## Cl6InLaLiNa in R3, no. 146
rev-vdW-DF2 results
remark: doubtful: the cell and its end members may not have kept one structure
alloy formation enthalpy from the R3 parent compounds NaLaIn2Cl6 and NaLaLi2Cl6: 28.84 meV/atom